First-principles data

orthorhombic Pb2SnS3 (#38), -0.5% [001] uniaxial strain / r²SCAN+rVV10 / V/N: 25.1 Å^3/atom